Simulation summary

1. Au5Hf [Cmmm], (010) facet, 12.0-Å-thick slab: MS-PBEl WF 4.93 eV
2. IrKCs2H6 [Fm-3m], neutral vacant cesium site, cell size N_atoms = 40: r²SCAN mean radial displacement of the defect's first coordination shell (positive outward) 0.060 Å, greatest distance moved by any host atom 0.378 Å
3. SnVS4 [P21/c], (001) facet, 6.2-Å-thick slab: r²SCAN magnetic moment 0.17 Bohr magnetons per atom
4. RuTiBa2O6 [I4/mmm]: GGA-PBEsol D(E) averaged from about 0.4 eV below to about 0.4 eV above E_F 0.307 states/eV per atom, electron spin polarization in an energy window around E_F -39.47 %, maximum atom-resolved spin moment 1.140 μ_B
5. Mo2Ti2NbS10 [Cm], isolated sheet, 2 layers thick: HSE06+D3(BJ) D(E) averaged from about 0.2 eV below to about 0.2 eV above E_F 0.319 states/eV per atom
6. AlTa3 [Cmcm], (010) facet, 4.7-Å-thick slab: r²SCAN D(E) averaged from about 0.2 eV below to about 0.2 eV above E_F 0.940 states/eV per atom
7. Mo4Ta4Si4BC11 [P3m1]: GGA-PBEsol D(E) averaged from about 0.4 eV below to about 0.4 eV above E_F 0.433 states/eV per atom
8. HgDy [Pm-3m], (110) facet, 5.2-Å-thick slab: MS0 (remark: doubtful: the cells may be in different spin or electronic states, so their differences needn't come from the stated change) D(E) averaged from about 0.2 eV below to about 0.2 eV above E_F 2.030 states/eV per atom, electron spin polarization in an energy window around E_F -57.87 %, maximum atom-resolved spin moment 4.328 μ_B